Calculated properties

* Ga<sub>4</sub>N<sub>3</sub>As [Pm], neutral N-site vacancy (site 3 of 3), 32-atom host supercell, chemical potentials taken from the elemental phases: rev-vdW-DF2 (remark: doubtful: it includes the strain energy of another functional's geometry) defect formation enthalpy ΔH<sub>f</sub> 1.38 eV
* SnSi<sub>7</sub>Ge<sub>8</sub> [Amm2], neutral Sn antisite on the Si site (site 3 of 4), supercell of 48 atoms: CAM-B3LYP computed largest spacing between adjacent energy levels near the Fermi level 3.625 eV, computed occupied-unoccupied gap 3.625 eV
* Ti<sub>7</sub>CN<sub>6</sub> [C2/m], neutral N-site vacancy (site 2 of 3), supercell of 42 atoms: optB86b-vdW mean density of states in a window of roughly ±0.4 eV centred on E<sub>F</sub> 0.410 states/eV per atom
* SrRuIrSi<sub>2</sub> [I-4m2], (100) surface, 6.2 Å thick layer: HSEsol WF 3.99 eV
* Ta<sub>2</sub>W<sub>4</sub>CN<sub>5</sub> [P3m1], neutral C-site vacancy, supercell of 48 atoms: DFT (r2SCAN) mean density of states in a window of roughly ±0.4 eV centred on E<sub>F</sub> 0.317 states/eV per atom
* α-CeC<sub>2</sub>, (110) surface, 7.9 Å thick layer: DFT-PBEsol WF 2.84 eV [experiment: CeC2 (I4/mmm): work function 2.49 eV]
* Mg<sub>2</sub>RuCoSb<sub>2</sub> [C2/c], neutral Ru antisite on the Sb site, supercell of 24 atoms: DFT (r2SCAN) mean density of states in a window of roughly ±0.4 eV centred on E<sub>F</sub> 0.520 states/eV per atom, spin polarization near E<sub>F</sub> 4.52 %, total magnetic moment per cell 4.601 Bohr magnetons, maximum site-projected spin moment 1.275 Bohr magnetons
* Ba<sub>4</sub>PtAg<sub>2</sub> [C2/m], (110) surface, 9.0 Å thick layer: hybrid DFT (HSE06) WF 2.38 eV
* KAgCl<sub>3</sub> [C2/c], neutral Cl-site vacancy (2-fold site), supercell of 30 atoms: hybrid DFT (HSE06) computed occupied-unoccupied gap 0.000 eV, maximum site-projected spin moment 0.258 Bohr magnetons
* Pd<sub>2</sub>Au<sub>7</sub> [P-31m]: PET-OMAD-S (machine-learned potential) elastic constant C<sub>44</sub> 28.45 GPa, ν<sub>VRH</sub> 0.415, longitudinal sound velocity v<sub>l</sub> (polycrystalline) 3.440 km/s, transverse wave speed c<sub>T</sub> in a polycrystalline solid 1.310 km/s, elastic-constant Debye temperature T<sub>D</sub> 174.3 K
* Pd2Au5Ag2 [C2/m], (001) surface, 8.1 Å film: rev-vdW-DF2 (remark: doubtful) mean density of states in a window of roughly ±0.2 eV centred on E<sub>F</sub> 0.270 states/eV per atom
* Fe<sub>2</sub>Co<sub>3</sub> [R-3m], (0001) surface, 12.1 Å thick layer: DFT (r2SCAN) mean density of states in a window of roughly ±0.2 eV centred on E<sub>F</sub> 0.588 states/eV per atom, spin polarization near E<sub>F</sub> -54.59 %, maximum site-projected spin moment 3.018 Bohr magnetons, M<sub>orb</sub> for the most magnetic atomic species 0.053 Bohr magnetons